First-principles data

Formula & Symmetry & System & Method & Remark & Result \\
\hline
tetragonal AgTlI$_{2}$ & I4/mcm, #140 & - & HLE16 & - & calculated widest gap near the Fermi level 2.970 eV; calculated gap between filled and empty levels 2.970 eV \\
cubic TiCu$_{5}$ & F$\bar{4}$3m, #216 & - & optB88-vdW & - & density of states within about 0.4 eV of the Fermi level 0.625 states/eV per atom \\
tetragonal ScFeAl$_{2}$ & P4/mmm, #123 & (110) facet, 6.2-Å-thick slab & HSE06 & doubtful: it includes the strain energy of another functional's geometry & surface energy 1.5 J/m² \\
monoclinic NbWS$_{3}$Se & Pm, #6 & 2D slab, layer count 1 & HSE06+D3(BJ) & doubtful: it includes the strain energy of another functional's geometry & formation energy -0.9 eV per atom \\
monoclinic La$_{4}$BiAs$_{2}$Se & P2/m, #10 & neutral As vacancy (site 1 of 2), cell size N$_{atoms}$ = 32 & r²SCAN+D3(BJ) & - & density of states within about 0.4 eV of the Fermi level 0.408 states/eV per atom \\
In2GeSiO7 & Cm & Pb substituting for In, 1 in 6 & PBEsol & - & net spin moment of the cell 0.926 μB; largest spin moment on one atom 0.171 μB \\
hexagonal InGaS$_{2}$ & P6$_{3}$mc, #186 & 2D slab, layer count 2 & r²SCAN+D4 & - & cleavage energy 0.2 J/m² \\
AlB2N3 & Pm & neutral N vacancy (site 2 of 6), 48-atom cell & PBEsol & - & net spin moment of the cell 1 μB; largest spin moment on one atom 0.098 μB \\